First-principles data

Experiment gives ZnO (P63mc) a defect level above the valence band of 130 meV (for P, acceptor, P on O site) and a defect level above the valence band of 123 meV, or 0.123 eV (for P, acceptor, photoluminescence). With hybrid DFT (HSE06), we obtain for P_O in zinc monoxide (ZnO) (remark: the host's gap may be too narrow; not checked against measurements) an ε(0/-) − Ev of 1.74 eV and an Ec − ε(0/-) of 0.81 eV. Calculations on an added N atom (bonded to 1 Ti at 1.89 Å and 2 Hf at 1.96 to 2.07 Å; 2.0 Å into the amorphous HfO2 from the electrode's outer plane) at N on O's site (2.0 Å into the amorphous HfO2 from the electrode's outer plane) in a stack of amorphous HfO2 and amorphous SiO2 between TiN(001) electrodes with 1.7 more O per nm² with r2SCAN ΔSCF (remark: atoms' shifts narrowly missed their lab check; one small model of the interface) yield a N 1s CEBE (zero at EF, scale calibrated to one measured line) of 395.74 eV and a ΔEB(N 1s) relative to the electrode-interior average without the defect of -1.44 eV. With HSE06 ΔSCF on r2SCAN geometries, we obtain for an O atom (of a hydroxyl; neighbours In at 2.24 Å (which has 6 O), In at 2.25 Å (6 O), In at 2.25 Å (5 O); H at 0.977 Å; 0.98 Å from the defect) at interstitial H (charge +1; as a hydroxyl; nearest metals In at 2.8 Å, In at 2.8 Å, Ga at 2.8 Å, In at 2.9 Å and Ga at 2.9 Å) in amorphous InGaZnO4 of low density (4.75 g/cm³) (remark: a learned potential made the glass; without the cell's charged background, about 0.2 eV higher per unit of positive charge) an oxygen 1s core-level binding energy minus its mean value in the film without defects of 1.79 eV. With transition-state theory on HSE06-D3(BJ)//r2SCAN+rVV10, we obtain for (dimethylamino)trimethylsilane adsorbed on OH-terminated amorphous SiO₂ (4.1 OH nm⁻²) (1.45 nm² periodic slab, gas held at 10 Pa) (remark: not checked against measurements; one patch of a glass that a learned potential made; the slab has a lower form) a log10(θ) at adsorption-desorption equilibrium for the intact molecule, 250 °C, reactions ignored of -3.6. With r2SCAN+rVV10//rev-vdW-DF2, we obtain for the reaction Ru(C2H5)Cp(CO)2* → Ru(C2H5)Cp(CO)* + CO* on Ru(0001) precovered with 3.8 NH per nm² (1.59 nm² cell) (remark: the same calculation in rev-vdW-DF2 missed its lab check on clean surfaces' barriers) an activation barrier relative to the adsorbed reactant of 0.35 eV, an apparent activation barrier, referenced to the gas-phase reactant of -2.40 eV and a change in apparent activation energy relative to the clean surface, both measured from the gas phase of 0.77 eV. With DFT (r2SCAN), we obtain for Mo_Si in 4H-carborundum (lowest-energy configuration for each charge state) (remark: not checked against measurements) a lowest principal value of the defect elastic dipole, q = +1, Fermi energy at the valence-band maximum (expansion positive) of 2.5 eV, a middle of the three eigenvalues of the elastic dipole P, charge state q = +1, Fermi level pinned at the VBM, P > 0 for expansion of 10.7 eV and an elastic dipole tensor, max. principal value (q = +1, EF at VBM, > 0 for expansion) of 13.0 eV. Calculations on gaseous TeCl(OMe) (name: chloro(methoxo)tellurium) with PBE0-D3(BJ)//ωB97X-D3(BJ) (remark: not checked against measurements) yield an IP_vert of 8.47 eV, an AIE of 8.25 eV, an electron affinity at the fixed neutral geometry of 0.51 eV, an AEA of 1.99 eV and a vertical detachment energy (VDE) of the anion of 3.18 eV. Calculations on polar orthorhombic (Pca21) ZrO2 with Ti on 6.25% of the cation sites ((111) film at -3% biaxial strain, one quasi-random Zr30Ti2O64 cell, uniform polarization reversal through the tetragonal structure) with r2SCAN+rVV10 (remark: not checked against measurements) yield a barrier height for polarization switching of 23.7 meV per formula unit, an energy of the switched state relative to the initial state, with the dopant sites unchanged of -4.1 meV per formula unit, a Ps along c (ΔP/2) of 59.4 μC/cm² and a spontaneous polarization in the film thickness direction of 35.8 μC/cm².